Simulation summary

| Formula | Case | Functional | Remark | Result |
|---|---|---|---|---|
| the intermediate in the aqueous cleavage of the Si-C bond of Si(OH)3-CH2Si(OH)3 (a cluster model of SiC or SiCO) by HF2⁻ | 3 further explicit waters, etchant at 1 mol/L, associative path; at this point: adduct | ωB97M-V/SMD//B3LYP-D4 | - | Wiberg bond index of the Si–C bond to the leaving group 0.74; intrinsic atomic orbital (IAO) charge on the Si center 1.82 e; partial charge on the leaving carbon from intrinsic atomic orbital analysis -1.19 e; Wiberg bond index of the newly formed Si–F bond 0.43 |
| amorphous InGaZn4O7 capped with amorphous Al2O3 | O atom (bonded to 2 Al at 1.84 to 1.85 Å and 1 In at 2.13 Å; 3.7 Å from the defect's centre; 1.6 Å into the amorphous Al2O3 from the interface) at an O vacancy with added 2 H (charge +4; 0.3 Å into the amorphous InGaZn4O7 from the interface) in a stack | r2SCAN ΔSCF on HSE06 geometries | atoms' shifts narrowly missed their lab check; one small model of the interface; includes a wider rearrangement of the stack; an unsure alignment; atoms move off their sites; the passivant doesn't stay bonded at the defect | O 1s core-electron binding energy shift (ΔCEBE), zeroed at the interior average of the amorphous Al2O3 film without the defect 0.62 eV |
| amorphous oxide of In and Ga in the atomic ratio 1:2 | O atom (bonded to 1 In and 2 Ga; 3.20 Å from the defect) at an O vacancy (charge 0; the missing O was bonded to 3 Ga; nearest metals Ga at 1.5 Å, Ga at 1.6 Å, Ga at 2.6 Å, In at 3.1 Å and Ga at 3.4 Å) | HSE06 on r2SCAN geometries | such values missed their lab check; a learned potential made the glass | NQCC C_Q for ¹⁷O 4.76 MHz |
| HfF4(100) with one added HfF4 unit | ligand transfer F* + Hacac → acac* + HF, which hands acac to the added Hf atom (originally bonded to 6 F), 1.52 nm² cell | transition-state theory on ωB97M-V//r2SCAN+rVV10 | r2SCAN+rVV10 missed its lab check on barriers; a higher saddle may lie on the way; a lower path may exist | log10 of the rate coefficient in s⁻¹ for crossing the activation barrier from the adsorbed state, 150 °C -8.5; log10 of the rate coefficient in s⁻¹ for crossing the activation barrier from the adsorbed state, 250 °C -4.4; log10 of the rate coefficient in s⁻¹ for crossing the activation barrier from the adsorbed state, 350 °C -1.6 |